Within DFT-LDA, the (11-20) surface of AgGaSeTe (P3m1) (5.8 Å film) (remark: doubtful: the cells may differ in a second way, such as a distortion that only some of them made, so their differences needn't come from the stated change) is found to have an electron affinity of 4.61 eV. As measured, bulk CdTeMoO6 (tetragonal, P-421m) has a band gap of 3.59 eV. Within WC, a sheet of CdTeMoO6 (P-421m) (2 layers) is found to have a computed band gap of 3.03 eV.